First-principles data

When TaMoAs2I2 (Cm) is calculated with PBE+D3(BJ), the heat of formation is -0.18 eV/atom.